Calculated properties

formula	system	functional	remark	newly formed O-Hf bond length in the product [Å]
a-HfO2 (6.7 OH/nm²)	reaction C8H17S* + H2O → OctSH + OH* at a full inhibitor layer of 1-octanethiol (bound by OctSH + OH* → C8H17S* + H2O; 4.2 per nm²), 1.19 nm² supercell	r2SCAN+rVV10	one patch of a glass that a learned potential made	2.16